Simulation summary

compound	space group	functional	resistivity at 300 K [μΩ cm]
orthorhombic Ca3PtZn2	No. 62	DFT (r2SCAN)	51
monoclinic K3In4Bi4	No. 12	DFT (r2SCAN)	172
tetragonal Nb3P	No. 82	DFT (PBEsol)	243
hexagonal CaAg2Al3	No. 191	DFT (r2SCAN)	11
Sc4TiN5	C2/m	DFT (PBEsol)	16
La4SnTe3	P2/c	DFT (r2SCAN)	31
Cr3Si-type Nb3Rh	-	DFT (r2SCAN)	33
tetragonal Y2BC2	No. 139	DFT (PBEsol)	30